First-principles data

When the gas-phase reaction AsH2(NEt2) → AsH + HNEt2 is calculated with ωB97M-V//PBE0-D3(BJ) (remark: not checked against measurements), the ΔH(298 K) of reaction is 115.3 kJ/mol, the reaction free energy at 298 K and 1 bar is 70 kJ/mol, the reaction free energy at 500 K and 1 bar is 39 kJ/mol and the reaction free energy at 700 K and 1 bar is 8 kJ/mol.
We ran r²SCAN-D4//PBE0-D3(BJ) on the gas-phase reaction RuOF2 → RuF2 + O (remark: not checked against measurements; a ground state's spin is unsure; spin-orbit coupling is treated only roughly) and found that its enthalpy change for the reaction at 298 K is 441.4 kJ/mol.